Simulation summary

polar orthorhombic hafnium oxide (space group Pca21, orthorhombic), point defect Si_Hf, charge +1, spin 1/2, about C1 symmetry, nucleus: Hf with 7 O at 2.01 to 2.48 Å, 2.48 Å from the atom with the most spin / HSE06 hybrid DFT (remark: the electron may be partly the host's own; the isotropic part lacks core polarization) / ¹⁷⁷Hf A-tensor eigenvalue of smallest magnitude: -3.80 MHz / ¹⁷⁷Hf principal hyperfine coupling constant (middle by magnitude): -4.18 MHz / ¹⁷⁷Hf HFC principal value Aii (greatest in magnitude): -4.33 MHz